step with initial state cyclo[C(CC)CCCCHCH]* and final state CCHCHC(CC)CC* on Ru (10-11) by harmonic transition-state theory on RPBE//rev-vdW-DF2 => log10 of the forward rate coefficient in s⁻¹ at 200 °C 5.3, log10 of the forward rate coefficient in s⁻¹ at 300 °C 6.7, log10 of the forward rate coefficient in s⁻¹ at 400 °C 7.7, 300 °C reverse rate constant, log10(k/s⁻¹) -0.8
β-gallium sesquioxide, Pd_i, at the global minimum of its migration energy profile by DFT (PBEsol) (remark: a rival form or path lies close; not checked against measurements) => lowest eigenvalue of the elastic dipole tensor in charge state +2, with the Fermi level at the VBM (positive for lattice expansion) 7.8 eV, elastic dipole P_mid (intermediate eigenvalue, positive for outward expansion of the crystal), charge +2, E_F = VBM 18.6 eV, highest elastic dipole principal value for the defect with charge +2, Fermi level at the top of the valence band (expansion positive) 24.9 eV
polar orthorhombic (Pca21) HfO2 with La on 6.25% of the cation sites and F on 3.12% of the anion sites, fully relaxed, single Hf30La2O62F2 SQS by r2SCAN+rVV10 (remark: not checked against measurements) => K_VRH 215 GPa, modulus of rigidity (Hill average) 108 GPa
HfN (space group Fm-3m), Pt migration by the vacancy mechanism, on N's site, paired with a vacancy of N by RPBE on r2SCAN geometries (remark: the same calculation in r2SCAN missed its lab check) => diffusion activation energy at constant vacancy concentration 3.05 eV
interstitial O in non-crystalline In-Ga oxide of metal ratio In:Ga = 1:1, charge -2, as an oxide ion, with O bonded to Ga at 1.92 Å, Ga at 1.95 Å, In at 2.14 Å by r2SCAN meta-GGA (remark: a learned potential made the glass) => highest harmonic LVM wavenumber of the defect in a rigid host 553 1/cm, net charge on that O (Bader partitioning) -1.30 e
low-density amorphous InGaZnO4 (5.24 g/cm³), O atom (bonded to 1 In and 2 Ga; 2.98 Å from the defect) at an O vacancy (charge 0; the missing O was bonded to 2 Ga and 1 Zn; nearest metals Ga at 1.4 Å, Ga at 1.6 Å, Zn at 2.2 Å, Ga at 3.3 Å and In at 3.3 Å) by r2SCAN meta-GGA (remark: such values missed their lab check; a learned potential made the glass) => nuclear quadrupole coupling constant C_Q of ¹⁷O 3.80 MHz, EFG asymmetry parameter η 0.44
pair of neutral Fe and Au atoms in vacuum, lowest of the calculated electronic states by scalar-relativistic r2SCAN => energy gap between the two lowest electronic configurations found at 0.6 Å 0.13 eV, energy gap between the two lowest electronic configurations found at 0.7 Å 0.32 eV, energy gap between the two lowest electronic configurations found at 0.8 Å 0.38 eV, energy gap between the two lowest electronic configurations found at 0.9 Å 0.52 eV, energy gap between the two lowest electronic configurations found at 1 Å 0.78 eV, energy gap between the two lowest electronic configurations found at 1.1 Å 0.93 eV
gas-phase dissociative electron attachment e⁻ + SeMe(SH) → Se(SH) + CH3⁻ by B2GP-PLYP-D3(BJ)//ωB97X-D3(BJ) (remark: not checked against measurements) => thermochemical onset at 0 K 2.36 eV
bare Mo(110) slab, reaction MoO2Cl2 → MoO2Cl* + Cl* at a full inhibitor layer of chlorotrimethylsilane (bound by SiMe3Cl → SiC3H9* + Cl*; 2.0 per nm²), at a gas pressure of 10 Pa, in a 1.54 nm² simulation cell by transition-state theory on rev-vdW-DF2//r2SCAN+rVV10 (remark: not checked against measurements; an unconfirmed saddle; the inhibitors move aside, over an unknown barrier; the product can fall back, so it assumes a further step that takes 1 s; with estimated vibrations) => log10 of net reaction events per site per second at 250 °C, disregarding competing reactions 2.3, log10 of net reaction events per site per second at 400 °C, disregarding competing reactions 1.8, log10 of net reaction events per site per second at 550 °C, disregarding competing reactions 1.5
the reaction Al(N(CH3)2)(Cp)* → Al(N(CH3)2)* + (Cp)* on Al-terminated RuAl(100) by rev-vdW-DF2 (remark: this method puts whole depositions too far uphill) => reaction energy with each species adsorbed separately 0.08 eV
a-SiO2 (1 OH per 6 Si, Si36O75H6 supercell), one H2O molecule, most favorable site in one cell, center to nearest glass atom 1.99 Å before insertion, shortest contact after insertion 1.74 Å for O–H, no thermal motion by r2SCAN+rVV10 (remark: the glass is a bond-switching model) => ω_harm of the guest (7th highest mode, fixed host) 260 1/cm, ω_harm of the guest (8th highest mode, fixed host) 210 1/cm, ω_harm of the guest (9th highest mode, fixed host) 180 1/cm
the aqueous cleavage of the Ge-Si bond of GeH(SiH3)(OH)-SiH3 (a cluster model of SiGe) by water, 3 further explicit waters, in pure water, direct path with no adduct by ωB97M-V/C-PCM//B3LYP-D4 (remark: this method missed its lab check; ωB97M-V's barriers for Ge and SiGe are far above those from measured etch rates) => effective activation Gibbs energy at 25 °C (maximum rise above the lowest preceding minimum, reactants included) 174.6 kJ/mol, lg(k/s⁻¹) per bond from Eyring theory in pure H2O at 25 °C -17.8
barium-doped tetragonal Hf0.5Zr0.5O2 (space group P42/nmc) with Ba on 6.25% of its cation sites and compensating vacancies on 3.12% of its O sites, lattice-matched to the polar phase's (001) plane under -2% biaxial strain, own minimum-energy orientation, cation disorder from a single Hf15Zr15Ba2O62 SQS by r2SCAN+rVV10 (remark: the tetragonal cell is distorted, and is tetragonal only on average) => V per cation 33.62 Å3, average in-plane normal stress, (σ_1 + σ_2)/2, tension positive -5.8 GPa
Cu(CF3C(O)CC(CF3)O) adsorbed on Cu(111) by rev-vdW-DF2 => longest C–F bond in the adsorbed species 1.36 Å
strontium- and hafnium-codoped wurtzite AlN, with 4.17% and 4.17% of cation sites occupied, respectively, zero stress, one Al44Sr2Hf2N48 special quasirandom structure (SQS), single-domain by DFT-LDA (remark: not checked against measurements) => C11 347 GPa, C12 142 GPa, C13 119 GPa, C33 317 GPa, C44 102 GPa
NbN (space group P-6m2), Ru on Nb's site by RPBE on r2SCAN geometries (remark: not checked against measurements) => dissolution energy of Ru with elemental bulk Ru and Nb as reference states 3.51 eV
hafnium diphosphide (space group Pnma), structure optimized with r2SCAN, axes chosen so that c > a > b by HSE06 + Boltzmann transport with a constant relaxation time (remark: the same calculation in r2SCAN missed its lab check on Hall coefficients for a constant mean free path; the mean Hall coefficient's sign depends on the scattering that is assumed; so anisotropic that a polycrystal's value can lie far from the mean) => ordinary Hall effect (OHE) coefficient in a weak a-axis magnetic field at 295 K (negative for electrons) 37.1 ×10⁻¹⁰ m³/C, ordinary Hall coefficient for B ∥ b and ω_cτ ≪ 1 at 295 K (R_H < 0 for electrons) -18.7 ×10⁻¹⁰ m³/C, 295 K low-field ordinary Hall coefficient (B along c, electrons negative, holes positive) 13.6 ×10⁻¹⁰ m³/C, orientationally averaged weak-field ordinary Hall coefficient at 295 K 10.7 ×10⁻¹⁰ m³/C
4H-carborundum, V_Si–C_Si, 4H polytype, charge -1, spin 3/2, on the hexagonal site of Si and the quasi-cubic site of Si, about Cs symmetry, nucleus: Si with 4 C at 1.82 to 1.90 Å, 3.79 Å from the atom with the most spin, mean of 2 alike by HSE06 hybrid DFT (remark: the isotropic part lacks core polarization) => isotropic hyperfine interaction with the ²⁹Si nucleus 10.2 MHz, anisotropic ²⁹Si hyperfine constant b (A∥ = a + 2b) -0.19 MHz
hydroxylated rutile SnO2(110), with 4.7 terminal OH and 4.7 bridging OH per nm², Mo atom (in ClMoO2; bonded to 2 O and Cl, and to O of the surface) of the adsorbed product of the step O-H* + MoO2Cl2 → O-MoO2Cl* + HCl, adsorbed at an areal density of 0.78/nm² by HSE06 ΔSCF on r2SCAN+rVV10 geometries (remark: its lab check passed, but had no case like this; its calibration, in a metal, may not carry over; the product may have lower forms; less sure, as electrons probably drifted into a level that the hole pulls down; functionals disagree widely; less sure for a transition metal in a compound) => molybdenum 3d5/2 ionisation energy referred to the adsorbate-free surface's vacuum level after calibration against a single measured line 238.32 eV
pseudomorphic Ti film on Ir(100) by rev-vdW-DF2 (remark: the same calculation in r2SCAN+rVV10 missed its lab check on wetting) => differential formation energy per atom of monolayer 1, unstrained bulk metal reference (wetting if negative) -1.07 eV, formation energy per atom of monolayer 2 relative to the unstrained bulk metal -0.06 eV, formation energy per atom of monolayer 3 relative to the unstrained bulk metal 0.00 eV, change in surface energy on adding the first monolayer, relative to the bulk metal -2.30 J/m², binding energy per atom of the first monolayer relative to free atoms (positive = bound) 6.45 eV, energy of the substrate-capped first monolayer relative to the uncapped overlayer, per film atom -0.92 eV
hydroxylated ZrO2(-111) in the monoclinic phase, with 4.5 bridging OH/nm², reaction O-H* + Hf(OtBu)4 → O-Hf(OtBu)3* + tBuOH (Hf(OtBu)4 = tetrakis(tert-butoxo)hafnium), at a gas pressure of 10 Pa, in a 1.33 nm² simulation cell by transition-state theory on HSE06-D3(BJ)//r2SCAN+rVV10 (remark: r2SCAN+rVV10 missed its lab check on sticking probabilities) => log k_b (base 10, backward reaction, s⁻¹) at 250 °C 13.0, base-10 logarithm of the reactive sticking coefficient, 250 °C 0.0
third transition state of the Si-O bond rupture mechanism in the wet etching of SiO2 by aqueous H2PO4⁻ (cluster model SiF3-OSiH3), 3 further explicit waters, etchant at 1 mol/L, associative path; at this point: 2 H transfers by ωB97M-V/SMD//B3LYP-D4 => Si(central)–O(leaving) Wiberg index 0.50, IAO atomic charge at the Si centre 1.93 e, IAO charge on the leaving O -0.98 e
Si vacancy near the SiO2/4H-SiC(0001) and (000-1) interfaces, 0.7 Å into the 4H-SiC from interface 1, the Si face, (0001), of 4H-SiC against SiO2, at a site bonded to 3 C + 1 O by r2SCAN meta-GGA (remark: one site in one model; one charge is only metastable; not converged with the cell's size; the same calculation in HSE06 missed its lab check) => (-3/-4) charge transition level above the VBM of 4H-SiC 3.05 eV
aqueous-phase scission of the boron–nitrogen bond in B(OH)2-NHSiH3 (a molecular model for SiBN) by the HF2⁻ ion, 3 additional explicit water molecules, 1 M etchant, associative mechanism by LC-ωPBE-D3(BJ)/SMD//B3LYP-D4 (remark: this method missed its lab check) => ΔG(separated reactants → product complex) at 25 °C 15.3 kJ/mol